First-principles data

formula & space group & system & theory & remark & result \\
\hline
trigonal MgRhGa & #164 & - & DFT (r2SCAN) & - & volume 15.0 A^3/atom \\
cubic Cu$_2$S & #224 & (110) surface plane & r²SCAN+rVV10 & - & E$_{vac}$ − E$_{VBM}$ 5.65 eV \\
cubic ordered Ga$_{0.75}$Al$_{0.25}$Sb & #215 & - & r²SCAN+rVV10 & - & volume 28.6 A^3/atom \\
FeZnGaGe & P42nm & - & DFT (r2SCAN) & - & net magnetization 0.00 μB per atom \\
rhombohedral KSc$_3$Te$_4$ & #166 & - & DFT (r2SCAN) & - & mass per unit volume 4.87 g/cm³; E$_{hull}$ (compound itself excluded from the hull) -5 meV atom⁻¹; cohesion energy 4.16 eV per atom; DOS at the Fermi level 0.37 per eV per atom \\
rhombohedral NdHf$_3$F$_{15}$ & #160 & - & DFT (r2SCAN) & 4f moments left out & net magnetization 0.00 μB per atom \\
cubic Mg$_3$VSe$_4$ & #221 & - & r²SCAN+rVV10 & - & G 49 GPa; tensile modulus 120 GPa \\
Cs2Al2OSe3 & P-1 & - & DFT (r2SCAN) & - & computed minimum direct band gap 3.45 eV \\
tetragonal AgZnAuSiTe$_4$ & #82 & - & HSE06+D3 & - & net magnetization 0.00 μB per atom \\
tetragonal Na$_5$(CN$_2$)$_2$(N$_3$) & #139 & - & hybrid DFT (HSE06) & - & computed band gap 4.03 eV \\
orthorhombic TlCuSe$_4$ & #19 & - & r²SCAN+rVV10 & - & net magnetization 0.00 μB per atom \\
tetragonal CuGa$_2$O$_4$ & #141 & temperature: 300 & Boltzmann equation in r²SCAN+U & - & average phonon linewidth-to-frequency ratio at 300 K from the Boltzmann transport equation with r2SCAN+U 4.62 %; off-diagonal share of the phonon thermal conductivity at 300 K in an r2SCAN+U BTE calculation 19.33 % \\
monoclinic HfSnS$_3$ & #14 & - & DFT (r2SCAN) & - & enthalpy of formation -1.25 eV per atom \\
tetragonal Cs$_2$ZnPb & #84 & (100) surface plane & DFT (r2SCAN) & - & surface energy 0.24 J/m^2 \\
orthorhombic CaSnO$_3$ & #62 & - & a fit to the RPA's screening (on r²SCAN's bands) & - & inverse screening length 1.44 Å⁻¹ \\
hexagonal Ni$_9$In$_7$Ga$_2$ & #191 & pair: Ga In & a learned potential & - & minimum MLIP antisite pair formation energy (cells relaxed with the MLIP, not with DFT) -0.09 eV; E(lowest other ordering) − E(crystal) from an ML potential (ML-relaxed cells without DFT relaxation, smallest cells only unless clearly negative in another) -25 meV atom⁻¹ \\